Calculated properties

KCo2P2 (I4/mmm) by linear response in PBEsol => EPC constant λ 0.20
Ni2PdSi4 (R-3m) by linear response in r²SCAN => EPC constant λ 0.42
MoAl12 (Im-3) by linear response in r²SCAN => EPC constant λ 0.30
Ti10Ga3Sb3 (Fmm2) by linear response in PBEsol => EPC constant λ 0.35